First-principles data

| Formula | Symmetry | Functional | Remark | Result |
|---|---|---|---|---|
| LaLuO3(1 1 0) surface | Cm | DFT (r2SCAN) | a learned potential puts a cut that couldn't be used 0.16 J/m² lower | semilocal EA 1.39 eV; ionization potential (semilocal DFT) 5.03 eV |
| Ag2MgSnO4(0 0 1) surface | C2/c | r2SCAN+rVV10 | - | surface formation energy 1.06 J m⁻² |
| MgBeAl2Si2N6 | P1 | DFT (r2SCAN) | - | incompressibility 204 GPa |
| LiSrAs | Pnma | r2SCAN+rVV10 | - | mass per unit volume 4.10 g/cm^3; energy above the convex hull of competing phases -68 meV atom⁻¹; cohesion energy 3.43 eV atom⁻¹ |